germanium (Ge), neutral monovacancy, 32-site supercell
functional: GFN1-xTB (tight binding)
density of states within about 0.4 eV of the Fermi level: 0.295 states/eV per atom

Cu2ThSi2 in I4/mmm
functional: r2SCAN+D3(BJ)-ATM
density of states within about 0.4 eV of the Fermi level: 0.263 states/eV per atom

NiCo3Si8 in Cmmm, neutral H interstitial, 24-site supercell
functional: LDA
density of states within about 0.4 eV of the Fermi level: 0.210 states/eV per atom

Al2NiTa in I-4m2, Zn incorporated on the Ni sublattice, on 1 of 9 sublattice sites
functional: PBE
density of states within about 0.4 eV of the Fermi level: 0.745 states/eV per atom

AuCuSn2 in R3, Zn substituting for Au (site 1 of 3), 1 in 6
functional: PBEsol
density of states within about 0.4 eV of the Fermi level: 0.347 states/eV per atom

6R-tantalum disulfide, neutral vacancy on the S sublattice (site 2 of 4), 24-site supercell
functional: vdW-DF
density of states within about 0.4 eV of the Fermi level: 0.419 states/eV per atom

Zn3Li in P63/mmc, Ag incorporated on the Zn sublattice, Ag doping level: 8.33%
functional: LDA
remark: doubtful: the k-mesh, or the interpolation on it, may be too coarse
density of states within about 0.4 eV of the Fermi level: 0.250 states/eV per atom

Co3Rh3Ru2 in P3m1, Zn incorporated on the Rh sublattice (site 1 of 3), Zn doping level: 16.7%
functional: PBEsol
remark: doubtful
density of states within about 0.4 eV of the Fermi level: 1.190 states/eV per atom
spin polarisation near the Fermi level: -17.95 %
net spin moment of the cell: 10.63 μB

Cu2NF in P-4m2
functional: r²SCAN
density of states within about 0.4 eV of the Fermi level: 0.341 states/eV per atom

C15 Mo2Zr in Fd-3m, neutral vacancy on the Mo sublattice, 24-site supercell
functional: PBE
density of states within about 0.4 eV of the Fermi level: 0.874 states/eV per atom

C15 Zn2Mg in Fd-3m, neutral antisite Zn on the Mg sublattice, 24-site supercell
functional: r²SCAN
density of states within about 0.4 eV of the Fermi level: 0.253 states/eV per atom

BeAuSb in Cmc21, neutral antisite Be on the Au sublattice, 24-site supercell
functional: PBEsol
density of states within about 0.4 eV of the Fermi level: 0.211 states/eV per atom

pyrite-type silicon diphosphide in Pa-3, neutral vacancy on the P sublattice, 24-site supercell
functional: LDA
density of states within about 0.4 eV of the Fermi level: 0.196 states/eV per atom

Ti2CSn MAX phase in P63/mmc, Ta substituting for Ti, 25% Ta
functional: PBEsol
density of states within about 0.4 eV of the Fermi level: 0.493 states/eV per atom

beta-manganese dioxide, neutral O self-interstitial, 24-site supercell
functional: r2SCAN+rVV10
density of states within about 0.4 eV of the Fermi level: 0.072 states/eV per atom
net spin moment of the cell: 0.000 μB
largest spin moment on one atom: 2.368 μB

Ir3V in Pm-3m, neutral O interstitial, 32-site supercell
functional: r2SCAN+rVV10
density of states within about 0.4 eV of the Fermi level: 0.589 states/eV per atom

iridium (Ir), neutral O interstitial, 27-site supercell
functional: LDA
density of states within about 0.4 eV of the Fermi level: 0.902 states/eV per atom

VNb3C2N2 in P-6m2
functional: PBEsol
density of states within about 0.4 eV of the Fermi level: 0.475 states/eV per atom

Cu2Na in Fd-3m
functional: PBEsol
density of states within about 0.4 eV of the Fermi level: 0.276 states/eV per atom

ordered Hf0.75Zr0.25Al3 in Amm2
functional: PBEsol
remark: doubtful: it relaxed to a cell whose proportions differ from the given one's by over 8%
density of states within about 0.4 eV of the Fermi level: 0.296 states/eV per atom
energy of mixing from ZrAl3 and HfAl3 in the Fmmm structure: -0.012 meV/atom

ordered Ge0.5Si4.5C2 in Cm, neutral antisite C on the Si sublattice (site 9 of 9), 42-site supercell
functional: r²SCAN
density of states within about 0.4 eV of the Fermi level: 0.077 states/eV per atom

ordered Sn0.1Ge0.9 in Cm, Ga incorporated on the Ge sublattice (site 5 of 9), on 1 of 27 sublattice sites
functional: LDA
remark: doubtful
density of states within about 0.4 eV of the Fermi level: 0.116 states/eV per atom

KO3 in I4/mcm, Ba substituting for K (site 2 of 2), 1 in 8
functional: PBE+D4
remark: doubtful
density of states within about 0.4 eV of the Fermi level: 0.650 states/eV per atom

BaSrHgBi2 in Ima2
functional: PBE
density of states within about 0.4 eV of the Fermi level: 0.229 states/eV per atom

diplatinum silicide (Pt2Si) in I4/mmm
functional: LDA
density of states within about 0.4 eV of the Fermi level: 0.269 states/eV per atom

MoWGe2Si2 in Amm2, Hf incorporated on the W sublattice, Hf doping level: 16.7%
functional: r2SCAN+SOC
density of states within about 0.4 eV of the Fermi level: 0.219 states/eV per atom

NiCoSi2 in Pmc21
functional: r²SCAN
density of states within about 0.4 eV of the Fermi level: 0.301 states/eV per atom

BaSrRu2O6 in Amm2, neutral Ru interstitial, 30-atom cell
functional: r²SCAN
density of states within about 0.4 eV of the Fermi level: 0.422 states/eV per atom

WSiC2 in P63mc, Ga incorporated on the Si sublattice, Ga doping level: 12.5%
functional: PBE
density of states within about 0.4 eV of the Fermi level: 0.383 states/eV per atom

WTaS3Se in P3m1, vanadium incorporated on the Ta sublattice, on 1 of 4 sublattice sites
functional: PBE+D3(BJ)
density of states within about 0.4 eV of the Fermi level: 0.316 states/eV per atom
spin polarisation near the Fermi level: -3.91 %
net spin moment of the cell: 1.839 μB
largest spin moment on one atom: 0.928 μB

AlCuRh2 in Pmm2
functional: r²SCAN
density of states within about 0.4 eV of the Fermi level: 0.811 states/eV per atom

PtIrGe2 (100) surface in Pmn21, 3.7 Å thick
functional: r²SCAN
density of states within about 0.4 eV of the Fermi level: 0.628 states/eV per atom